formula	space group	theory	remark	highest phonon wavenumber at q = 0 (without LO–TO splitting) [1/cm]
WZrSSe3	P3m1, no. 156	GFN1-xTB (tight binding)	doubtful: it relaxed to a cell whose proportions differ from the given one's by over 8%; without LO-TO splitting	337